compound  case  theory  length of the shortest adsorbate-to-surface O-Pt bond [angstrom]
atomic O adsorbed on bare Pt(111)  coverage 0.94 per nm²  rev-vdW-DF2  2.04